| Formula | System | Functional | Reflectance at 250 nm [%] | Plasmonic quality −ε1/ε2 at 250 nm | Lightness L* | Redness a* | Yellowness b* | Chroma C* |
|---|---|---|---|---|---|---|---|---|
| alpha-Na2MgPb | wavelength: 250, thickness: 10 | GGA-PBEsol | 68 | 1.70 | 80 | 7 | -1 | 7 |